Computed values

| Crystal | Space group | Method | Result |
|---|---|---|---|
| Tb2ZnGa3 | P3m1 | a learned potential, at 300 K with vibrations, on a structure that the potential relaxed and DFT didn't | V(300 K) from an ML potential including phonons 20.21 Å3/atom |
| Ca2MgTeO6 | R-3 | HSE06 | calculated band gap 5.14 eV |